Computed values

formula, symmetry, method, bulk modulus [GPa]
fluorite-type PtSn₂, Fm3̄m, DFT-r2SCAN, 106